Calculated properties

SevenNet-l3i5 (machine-learned potential) gives MnGaAl in P42/mmc a V/N of 15.9 Å³/atom.
HSE06 gives tetragonal Ti2PdRhZn2In2 in P-4m2 an enthalpy of formation of -0.47 eV atom⁻¹.
PBEsol predicts that V2CSn in R-3m has a ρ_0λ averaged over transport directions of 8.057 10⁻¹⁶ Ω m², a basal-plane ρλ of 7.223 10⁻¹⁶ Ω m², a bulk resistivity × MFP, c direction of 10.48 10⁻¹⁶ Ω m², a Hill-averaged Poisson ratio of 0.346, a polycrystalline P-wave velocity of 5.338 km/s and a transverse elastic wave velocity in the polycrystal of 2.587 km/s.
B3LYP gives rhombohedral MgCd4Se3Te2 in R3m a theoretical band gap of 1.34 eV.
r2SCAN+D3(BJ)-ATM gives Sc2ZnTiO6 in R-3 a static k value of 31.0.
SOGGA gives orthorhombic Sn2F3Cl in Cmcm a mean clamped-ion dielectric constant of 3.901 and a static refractive index n(0) averaged over directions of 1.975.
r2SCAN predicts that hexagonal Nb2ZnC in P6_3/mmc (remark: without LO-TO splitting) has a top zone-centre optical mode of 648 cm^-1.
r2SCAN+rVV10 gives MgPb2S3 in Immm a theoretical E_g (direct) of 1.605 eV.